First-principles data

At the optB86b-vdW level, 1T-RhTe2 (P-3m1) shows an E_form of -0.38 eV/atom. According to r2SCAN, Li6La3Bi3Te4O24 (I4132, #214) has an E_form of -2.03 eV/atom. According to r2SCAN, Cr2O4F (C2/c) has an E_form of -2.18 eV/atom. At the PBEsol level, ReB (P-6m2, #187) shows an E_form of -0.32 eV/atom.